According to r2SCAN, rock-salt LiBr (space group Fm-3m) has a bulk modulus K of 28 GPa. Measurements on it find a bulk modulus of 24.3 GPa (isothermal, static compression).